crystal  space group  functional  result
Ti2WCo9  R3m, #160  DFT-r2SCAN  calculated density 9.77 g/cm^3; decomposition energy (negative if stable) 80 meV per atom; energy of cohesion 5.05 eV/atom; DOS(EF) 0.81 per eV per atom
LaAu  Cmcm, #63  DFT-r2SCAN  calculated density 10.06 g/cm^3; decomposition energy (negative if stable) -78 meV per atom; energy of cohesion 4.58 eV/atom; DOS(EF) 0.63 per eV per atom
BaPbP2S6  Pc, #7  DFT-r2SCAN  calculated density 3.92 g/cm^3; decomposition energy (negative if stable) 6 meV per atom; energy of cohesion 3.90 eV/atom
SnPO3F  P1, #1  DFT-r2SCAN  calculated density 3.54 g/cm^3; energy of cohesion 4.89 eV/atom
PbS3  P-421m, #113  r2SCAN+rVV10  calculated density 5.73 g/cm^3; decomposition energy (negative if stable) 86 meV per atom; energy of cohesion 3.33 eV/atom
Ni2Si3P5  Imm2, #44  DFT-r2SCAN  calculated density 3.49 g/cm^3; decomposition energy (negative if stable) 47 meV per atom; energy of cohesion 4.32 eV/atom; DOS(EF) 0.33 per eV per atom
Cs4HgP2  R-3m, #166  r2SCAN+rVV10  calculated density 4.31 g/cm^3; decomposition energy (negative if stable) -58 meV per atom; energy of cohesion 2.06 eV/atom
Zr7ZnP8  Fm-3m, #225  DFT-r2SCAN  calculated density 5.35 g/cm^3; decomposition energy (negative if stable) 105 meV per atom; energy of cohesion 5.57 eV/atom; DOS(EF) 0.47 per eV per atom
hexagonal HoInO3  -  DFT-r2SCAN  calculated density 7.88 g/cm^3; decomposition energy (negative if stable) 8 meV per atom
LiCaFeAs2  P4/nmm, #129  DFT-r2SCAN  calculated density 4.64 g/cm^3; decomposition energy (negative if stable) 70 meV per atom; energy of cohesion 3.56 eV/atom; DOS(EF) 0.17 per eV per atom
RbAsSe2  P21/c  r2SCAN+rVV10  calculated density 3.89 g/cm^3; energy of cohesion 3.01 eV/atom
LuZnIn2  P4/mmm, #123  DFT-PBEsol  calculated density 9.38 g/cm^3; DOS(EF) 0.30 per eV per atom